| formula | symmetry | case | method | remark | result |
|---|---|---|---|---|---|
| tetragonal Sc3InAlN5 | I4mm, #107 | - | DFT (PBEsol) | doubtful: the gap is so narrow that the bands may be inverted | average electron effective mass 0.24 m_0 |
| monoclinic LiCo2O4 | P2/m, #10 | -0.75% uniaxial strain along [010] | DFT (PBE) | doubtful | total magnetic moment per atom 0.14 μB/atom |
| rhombohedral Mn3SeO6 | R-3, #148 | - | DFT (PBE) | - | total magnetic moment per atom 1.30 μB/atom |
| tetragonal KSrBr3 | P4/mbm, #127 | - | PET-OMAD-S (machine-learned potential) | - | bulk modulus B0 19 GPa |